Calculated properties

surface decomposition of H₂O* to OH* + H* on the Al termination of NiAl(100) / optB88-vdW//rev-vdW-DF2 (remark: not checked against measurements) / surface reaction energy ΔE, each adsorbate in its own cell -1.68 eV
the reaction CH3C(O)2CHC(CH)O* → CH3C(O)2CHC(C)O* + H* on Ir(100) / rev-vdW-DF2 (remark: not checked against measurements) / surface reaction energy ΔE, each adsorbate in its own cell 0.02 eV
cyclo[CCHCH₂CHCHCHCHCH]_ad + O_ad → cyclo[CCCH₂CHCHCHCHCH]_ad + OH_ad on the (100) surface of Rh / RPBE//rev-vdW-DF2 (remark: not checked against measurements) / surface reaction energy ΔE, each adsorbate in its own cell -0.21 eV
Si₅₂N₅₆H₁₆ supercell representing Si-rich amorphous SiN:H with 13 at% H, reaction Si-H + NH3 → Si-NH2 + H2 of one molecule with one Si-H bond, at one 1.49 Å bond picked for a low product, with the attacked Si bonded to 1 H, 2 N and 1 Si, and the leaving H to 1 Si / rev-vdW-DF2 on r2SCAN+rVV10 geometries (remark: the same calculation in r2SCAN+rVV10 missed its lab check on reaction energies; the glass is a bond-switching model) / energy change on reaction (starting from the free gas and the empty glass, by-product lost to the gas phase, negative if energetically favoured) -0.81 eV
CH₃C(CH)OH* → CH₃C(CH)O* + H*, Al/Cu-terminated η2-CuAl(001), axes b < c < a / rev-vdW-DF2 (remark: not checked against measurements) / surface reaction energy ΔE, each adsorbate in its own cell -0.97 eV
I-terminated Si(100)-(2×1) (one I per dimer atom), etch step (*Si)2(*SiI)SiI + H(g) → Si-H-Si, with the radical bridging the two atoms whose bond has parted (H• breaking the Si-Si back bond), 1.18 nm² supercell / r2SCAN+rVV10 (remark: not checked against measurements; includes the strain of a crowded layer) / E_rxn (product minus isolated reactants) -1.05 eV
N₂H₄* → NH₂NH* + H* on Mo(110), 1.1 C6H5CH3 per nm² precoverage, 1.75 nm² surface supercell / rev-vdW-DF2 (remark: not checked against measurements) / surface reaction energy ΔE, each adsorbate in its own cell -1.34 eV
Al(C₂H₅)–acetylacetonate bond scission, Al(C₂H₅)(acac)* → Al(C₂H₅)* + acac*, on the aluminum-terminated Ni₂Al₃(101̄1) surface, acac: acetylacetonate / optB88-vdW//rev-vdW-DF2 (remark: this method puts whole depositions too far uphill) / surface reaction energy ΔE, each adsorbate in its own cell 0.27 eV
the reaction SiF4* → SiF3* + F* on Si/Ti-terminated C54-TiSi2(131) (axes a < b < c) / optB88-vdW//rev-vdW-DF2 (remark: not checked against measurements) / surface reaction energy ΔE, each adsorbate in its own cell -1.41 eV
Cl loss from SiBrCl₂* to give SiBrCl* and Cl* on the Si-terminated (210) facet of HfSi (axis convention b < c < a) / RPBE//rev-vdW-DF2 (remark: not checked against measurements) / surface reaction energy ΔE, each adsorbate in its own cell -0.29 eV
the reaction Mo(N(CH3)2)* → Mo(CH3NCH2)* + H* on Mo/Si-terminated tetragonal MoSi2(110) / RPBE//rev-vdW-DF2 (remark: this method puts whole depositions too far uphill) / surface reaction energy ΔE, each adsorbate in its own cell 0.76 eV
otherwise Cl-passivated Ge(001)-2×1 surface, reaction I* + H* → HI(g) (recombinative desorption) at the two atoms of one dimer (Ge-I and Ge-H), surface cell area 2.56 nm² / HSE06-D3(BJ)//r2SCAN+rVV10 (remark: not checked against measurements) / ΔE_rxn (separated products) 2.36 eV
the reaction Cu(CH3C(CH2)CH3)* → Cu* + CH3C(CH2)CH3* on Al/Cu-terminated θ-CuAl2(101) / optB88-vdW//rev-vdW-DF2 (remark: this method puts whole depositions too far uphill) / surface reaction energy ΔE, each adsorbate in its own cell 0.15 eV
the reaction cyclo[C(CH2CH3)(SiCl)CHCHCHCH]* → cyclo[C(CH2CH3)(Si)CHCHCHCH]* + Cl* on Co/Si-terminated CoSi2(110) / optB88-vdW//rev-vdW-DF2 (remark: not checked against measurements) / surface reaction energy ΔE, each adsorbate in its own cell 0.26 eV
splitting of AlH₂(N(CH₃)₃)* into AlH₂* and N(CH₃)₃* on the Al/Ru termination of RuAl(110) / optB88-vdW//rev-vdW-DF2 (remark: this method puts whole depositions too far uphill) / surface reaction energy ΔE, each adsorbate in its own cell 0.42 eV
amorphous Si2N2O with 1.7 NH2, 3.4 OH and 3.4 NH per nm², etch step (*N)(*O)2Si(NH2) + H2O(g) → (*O)2Si(NH2)(OH) + *NH (H2O breaking the Si-N back bond), at the Si that starts bonded to O at 1.63, O at 1.64, N at 1.71 and N at 1.72 Å, whose 1.72 Å bond breaks, 1.18 nm² cell / RPBE//r2SCAN+rVV10 (remark: not checked against measurements; its edge-sharing tetrahedra may be unusually reactive; one patch of a glass that a learned potential made; one site of one small amorphous model; the surface is metastable, as it has a lower form) / E_rxn (product minus isolated reactants) 0.53 eV
hydroxylated wurtzite ZnO(0001) with 5.6×10¹⁴ cm⁻² bridging OH groups, reaction OH* + HCOOH → O2CH* + H2O (surface group's replacement), surface cell area 1.08 nm² / r2SCAN+rVV10 (remark: not checked against measurements; the polar slab has an unscreened field) / E(separated products, best site found) − E(separated reactants) -1.05 eV
the reaction SiH3Cl* → SiH2Cl* + H* on Si-terminated NbSi2(10-12) precovered with 13.7 Si per nm², 1.53 nm² cell / rev-vdW-DF2 (remark: not checked against measurements; the surface itself rearranges; the layer has a lower arrangement that the search missed) / surface reaction energy ΔE, each adsorbate in its own cell -0.84 eV
the reaction Sc(cyclo[C(CH2)CHCHCHCH])(MeCp)2* → Sc(MeCp)2* + cyclo[C(CH2)CHCHCHCH]* on Sc/Si-terminated ScSi(010) (axes c < a < b) / r2SCAN+rVV10//rev-vdW-DF2 (remark: this method puts whole depositions too far uphill; an adsorbate's ring lies on the surface, and has nearly left its metal) / surface reaction energy ΔE, each adsorbate in its own cell -0.29 eV
otherwise hydrogen-terminated Si(001)-2×1 surface, reaction Ge2H5* + H* → GeH2* + GeH4(g) (elimination from an adsorbed fragment; the group's GeH3 leaves with the other site's H, and its Ge atom bonds to that site) at the two atoms of one dimer (Ge-Ge2H5 and Ge-H), 2.36 nm² surface cell / r2SCAN+rVV10 (remark: not checked against measurements; other bonds change too) / reaction energy to the separated products 1.63 eV / ΔE to the adsorbed products (before desorption) 1.40 eV / desorption energy of the gas-phase product 0.24 eV
hydroxylated anatase TiO₂(001) surface with a terminal OH density of 4.7 nm⁻², reaction O-H* + O-TiBr3* → (O)2TiBr2* + HBr (later ligand exchange; following O-H* + TiBr4 → O-TiBr3* + HBr; the grafted Ti is bonded to one O and one OH of the surface), surface cell area 1.28 nm² / HSE06-D3(BJ)//r2SCAN+rVV10 (remark: not checked against measurements) / ΔE_rxn (separated products) 0.49 eV / ΔE(ads. products), pre-desorption reaction energy 0.15 eV / desorption energy of the gaseous product 0.34 eV
reaction SiCl* + H* → HCl* + Si* on Si/Ti-terminated Ti5Si3(0001) / optB88-vdW//rev-vdW-DF2 (remark: not checked against measurements; the program warned about an electronic state) / surface reaction energy ΔE, each adsorbate in its own cell 2.22 eV
amorphous SiO2 with 1.4 free OH per nm², etch step (*O)2Si(OH)2 + H2O(g) → (*O)Si(OH)3 + *OH (H2O breaking the Si-O back bond, with a neighbouring group of the surface as the proton's relay; once the site has reacted with 1 H2O), at the Si that starts bonded to O at 1.61, O at 1.63, O at 1.63 and O at 1.64 Å, whose 1.63 Å bond breaks, 1.45 nm² cell / HSE06-D3(BJ)//r2SCAN+rVV10 with a ωB97M-V cluster correction (remark: not checked against measurements; one patch of a glass that a learned potential made; one site of one small amorphous model; other bonds change too; the surface is metastable, as it has a lower form) / E_rxn (product minus isolated reactants) 0.46 eV
OSG network (SiCOH) of composition Si₃₀C₁₀O₅₅H₃₀ with a third as many CH3 groups as silicon atoms, reaction Si-O + HBr → Si-Br + H-O of one molecule with one Si-O bond, attack on Si bonded to 3 O and 1 C, cleaving one 1.65 Å bond to O that bridges 2 Si at 122°, site chosen for low TS energy / rev-vdW-DF2 on r2SCAN+rVV10 geometries (remark: the same calculation in r2SCAN+rVV10 missed its lab check on reaction energies; the glass is a bond-switching model) / net reaction energy E_rxn (reference: molecule in vacuum and empty glass matrix, negative values favorable) 0.27 eV